| Crystal | Space group | Functional | Result | expt. |
|---|---|---|---|---|
| tetragonal MgCd4Sr | No. 123 | MACE-MPA-0 (machine-learned potential) | formation energy from the elements -0.16 eV per atom | - |
| tetragonal CuBaTeF | No. 129 | LDA | calculated bandgap energy 0.85 eV | band gap 2.3 eV (P4/nmm, 298 K, bulk) |